First-principles data

Compound & Symmetry & Functional & Remark & Electron effective mass [m_e] \\
\hline
trigonal La2CCl2 & No. 164 & r²SCAN+SOC & - & 0.59 \\
cubic sodium lithium arsenide (NaLi2As) & No. 225 & r²SCAN & - & 0.30 \\
tetragonal dysprosium yttrium vanadium oxide (DyYV2O8) & No. 119 & PBEsol+U & - & 1.14 \\
monoclinic Y4Te3Se4 & No. 12 & DFT-LDA & doubtful & 0.40 \\
tetragonal Zn3SeTe2 & No. 119 & GLLB-SC & - & 0.11 \\
NaLa2RbTe4 & P2/m & r²SCAN & doubtful & 0.59 \\
B4AsP3 & Cm & GFN1-xTB (tight binding) & - & 0.57 \\
hexagonal LuHBr2 & No. 194 & MS-PBEl & - & 0.84 \\
rhombohedral BeHg3TeS3 & No. 160 & r²SCAN+SOC & - & 0.11 \\
monoclinic Sb3AsO2S4 & No. 8 & HSE06+D3(BJ) & doubtful: it relaxed to a cell whose proportions differ from the given one's by over 8% & 0.26 \\
CuInGeTe3Se & P1 & r²SCAN & - & 0.32 \\
YAlN2 & P2/m & GGA-PBEsol & - & 0.31 \\
monoclinic LaBiO2Se & No. 11 & LDA (VWN) & - & 0.84 \\
rhombohedral cesium potassium niobium oxide (CsKNb2O6) & No. 160 & optPBE-vdW & - & 1.69 \\
monoclinic strontium cadmium selenide (SrCd5Se6) & No. 12 & r²SCAN & doubtful: two programs disagree under PBEsol & 0.31 \\
monoclinic Ca5SeS3Te & No. 8 & r²SCAN & doubtful & 0.41 \\
monoclinic KSnFI2 & No. 11 & HSE06+D3(BJ) & doubtful & 0.60 \\
rhombohedral Nb-Os-Sn compound Nb2Os3Sn2 & No. 160 & r²SCAN & doubtful: the gap is so narrow that the bands may be inverted & 0.30 \\
orthorhombic indium gallium sulfide (InGaS2) & No. 31 & DFT-LDA & - & 0.23 \\
rhombohedral cesium iridium selenide (CsIrSe2) & No. 166 & MGGAC & - & 0.39 \\
tetragonal CuAgB2S4 & No. 82 & r²SCAN & - & 0.52 \\
monoclinic CaPbTeBr2 & No. 10 & DFT-LDA & - & 0.32 \\
monoclinic Pb5Se4Te & No. 12 & HISS & doubtful & 0.15 \\
tetragonal Mg2SnSiAs4 & No. 82 & HSE & - & 0.13 \\
K2NaRhH6 & P-3m1 & r²SCAN & - & 0.77 \\
Pb2HfTiSe6 & P-1 & HSE & - & 0.46 \\
orthorhombic Al4GaP4As & No. 44 & r²SCAN & doubtful & 0.34 \\
rhombohedral Ba2AgO2F & No. 166 & r²SCAN & doubtful & 0.99 \\
tetragonal silver zinc titanium sulfide (Ag2ZnTiS4) & No. 82 & HSE & - & 0.78 \\
monoclinic SrGe2Br5Cl & No. 8 & GGA-PBEsol & doubtful & 0.66 \\
monoclinic LiSeAsS & No. 6 & HSE & - & 0.11 \\
cubic Nb-Mn-Fe-Sn compound NbMnFeSn & No. 216 & HSE & - & 0.31 \\